{"formula": "amorphous SiO2 covered with Si-CH3 at 4.1 per 100 Å²", "case": "one impact of a neutral 15 eV Ar atom, along the surface normal, aiming point 0.1 Å from the uppermost Si atom, trajectory missing H 1.7 Å above the top by 1.28 Å and C 0.8 Å above the top by 1.40 Å, 0 K slab, depth d > 0 below the host's highest atom, d < 0 above it", "xc": "r2SCAN molecular dynamics", "remark": "one trajectory, not a mean; a learned potential made the glass", "depth z of the projectile 1.3 fs into the simulation [Å]": -4.41, "depth z of the projectile 8.8 fs into the simulation [Å]": -3.78, "depth z of the projectile 16.3 fs into the simulation [Å]": -3.14, "depth z of the projectile 23.8 fs into the simulation [Å]": -2.53, "depth z of the projectile 32.8 fs into the simulation [Å]": -1.87, "depth z of the projectile 44.8 fs into the simulation [Å]": -1.23}